Relaxed structures from a DFT study of Rh on Si's site in SiC (F-43m)

They can include metastable forms and reference structures, such as a clean host or a free molecule. Learned potentials proposed many of the starting structures, and made any amorphous part.

A periodic cell (C108RhSi107, net moment 1 μB), relaxed in HSE06:
216
Lattice="0 13.0701 0 -13.0701 0 0 0 0 13.0701" pbc="T T T"
Si -8.718 0 -0.001
Si -4.352 0 -0.001
Rh 0 0 -0.001
Si -6.535 2.177 -0.001
Si -2.19 2.213 0.012
Si -4.366 4.364 0.001
Si 0 4.368 -0.001
Si -10.888 6.535 -0.001
Si -6.535 6.535 -0.001
Si -2.183 6.535 -0.001
Si -8.704 8.705 0.001
Si 0 8.702 -0.001
Si -10.881 10.857 0.012
Si -6.535 10.892 -0.001
C -7.626 1.088 1.088
C -3.264 1.093 1.087
C -11.936 1.192 1.134
C -9.788 3.284 1.089
C -5.447 3.267 1.09
C -1.096 3.293 1.095
C -11.979 5.45 1.091
C -7.619 5.448 1.09
C -3.274 5.451 1.091
C -9.796 7.619 1.091
C -5.451 7.622 1.09
C -1.091 7.62 1.091
C -11.975 9.777 1.095
C -7.623 9.803 1.09
C -3.282 9.786 1.089
C -1.134 11.877 1.134
C -9.807 11.977 1.087
C -5.444 11.982 1.088
Si -6.535 0 2.177
Si -2.18 0.002 2.179
Si -8.712 2.181 2.176
Si -4.357 2.179 2.179
Si -0.013 2.213 2.189
Si -10.889 4.361 2.18
Si -6.535 4.356 2.179
Si -2.185 4.37 2.184
Si -8.709 6.533 2.18
Si -4.361 6.537 2.18
Si 0 6.535 2.182
Si -10.886 8.7 2.184
Si -6.536 8.714 2.179
Si -2.181 8.709 2.18
Si -13.058 10.857 2.189
Si -8.713 10.891 2.179
Si -4.358 10.888 2.176
Si -10.89 13.068 2.179
C -9.8 1.093 3.269
C -5.446 1.089 3.267
C -1.088 1.093 3.263
C -11.98 3.284 3.282
C -7.623 3.267 3.268
C -3.269 3.269 3.268
C -9.799 5.447 3.27
C -5.447 5.445 3.269
C -1.091 5.451 3.274
C -11.979 7.619 3.274
C -7.623 7.624 3.269
C -3.271 7.623 3.27
C -9.801 9.8 3.268
C -5.447 9.803 3.268
C -1.09 9.786 3.282
C -11.982 11.977 3.263
C -7.624 11.981 3.267
C -3.27 11.977 3.269
Si -8.712 0 4.357
Si -4.358 -0.001 4.357
Si 0 0 4.352
Si -10.893 2.181 4.358
Si -6.535 2.178 4.357
Si -2.18 2.179 4.356
Si -8.712 4.356 4.357
Si -4.358 4.357 4.358
Si -0.001 4.364 4.365
Si -10.889 6.533 4.36
Si -6.535 6.535 4.357
Si -2.181 6.537 4.36
Si -8.712 8.713 4.358
Si -4.358 8.714 4.357
Si 0.001 8.705 4.365
Si -10.89 10.891 4.356
Si -6.535 10.892 4.357
Si -2.177 10.888 4.358
C -11.982 1.088 5.443
C -7.624 1.089 5.446
C -3.268 1.089 5.445
C -9.801 3.267 5.446
C -5.446 3.267 5.446
C -1.09 3.267 5.446
C -7.624 5.445 5.446
C -3.27 5.446 5.446
C -9.801 7.624 5.446
C -5.447 7.624 5.446
C -11.98 9.803 5.446
C -7.624 9.803 5.446
C -3.269 9.803 5.446
C -9.802 11.981 5.445
C -5.447 11.981 5.446
C -1.089 11.982 5.443
C -11.98 5.448 5.451
C -1.091 7.622 5.451
Si -10.892 0 6.534
Si -6.535 0 6.534
Si -2.178 0 6.534
Si -8.713 2.178 6.535
Si -4.357 2.178 6.534
Si 0 2.177 6.534
Si -10.89 4.356 6.535
Si -6.535 4.356 6.534
Si -2.18 4.356 6.534
Si -8.712 6.535 6.534
Si -4.358 6.535 6.534
Si 0 6.535 6.534
Si -10.89 8.714 6.534
Si -6.535 8.714 6.534
Si -2.18 8.714 6.535
Si -8.713 10.892 6.534
Si -4.357 10.892 6.535
Si 0 10.892 6.534
C -9.802 1.089 7.624
C -5.447 1.089 7.623
C -1.089 1.088 7.625
C -11.98 3.267 7.622
C -7.624 3.267 7.623
C -3.269 3.267 7.622
C -9.801 5.445 7.622
C -5.447 5.445 7.623
C -1.091 5.448 7.618
C -11.98 7.622 7.618
C -7.624 7.624 7.623
C -3.27 7.624 7.622
C -9.801 9.803 7.622
C -5.446 9.803 7.623
C -1.09 9.803 7.622
C -11.982 11.982 7.625
C -7.624 11.981 7.623
C -3.268 11.981 7.624
Si -8.712 -0.001 8.711
Si -4.358 0 8.711
Si 0 0 8.717
Si -10.89 2.179 8.712
Si -6.535 2.178 8.712
Si -2.177 2.182 8.711
Si -8.712 4.357 8.711
Si -4.358 4.356 8.711
Si 0.001 4.364 8.704
Si -10.889 6.537 8.708
Si -6.535 6.535 8.711
Si -2.181 6.533 8.708
Si -8.712 8.714 8.711
Si -4.358 8.713 8.711
Si -0.001 8.705 8.704
Si -10.893 10.888 8.711
Si -6.535 10.892 8.712
Si -2.18 10.891 8.712
C -11.982 1.093 9.806
C -7.624 1.089 9.802
C -3.27 1.093 9.799
C -9.801 3.269 9.801
C -5.447 3.267 9.8
C -1.09 3.284 9.787
C -7.623 5.446 9.8
C -3.271 5.447 9.799
C -11.979 5.451 9.795
C -9.799 7.623 9.799
C -5.447 7.624 9.8
C -1.091 7.619 9.795
C -11.98 9.786 9.787
C -7.623 9.803 9.8
C -3.269 9.8 9.801
C -9.8 11.977 9.8
C -5.446 11.981 9.802
C -1.088 11.977 9.806
Si -10.89 0.002 10.89
Si -6.535 0 10.892
Si -13.058 2.213 10.88
Si -8.713 2.179 10.89
Si -4.358 2.182 10.893
Si -10.886 4.37 10.885
Si -6.536 4.356 10.889
Si -2.181 4.361 10.888
Si -8.709 6.537 10.889
Si -4.361 6.533 10.889
Si 0 6.535 10.887
Si -10.889 8.709 10.889
Si -6.535 8.714 10.889
Si -2.184 8.7 10.885
Si -8.712 10.888 10.893
Si -4.357 10.891 10.89
Si -0.013 10.857 10.88
Si -2.18 13.068 10.89
C -1.135 1.193 11.935
C -11.936 11.878 11.935
C -9.807 1.093 11.982
C -5.444 1.088 11.981
C -11.975 3.293 11.974
C -7.623 3.267 11.979
C -3.283 3.284 11.979
C -5.451 5.448 11.979
C -1.091 5.45 11.978
C -9.796 5.451 11.978
C -11.979 7.62 11.978
C -7.619 7.622 11.979
C -3.274 7.619 11.978
C -9.788 9.786 11.979
C -5.447 9.803 11.979
C -1.096 9.777 11.974
C -7.626 11.982 11.981
C -3.264 11.977 11.982
Si -10.881 2.213 13.057
Si -8.704 4.364 13.068
Si -4.366 8.705 13.068
Si -2.19 10.857 13.057
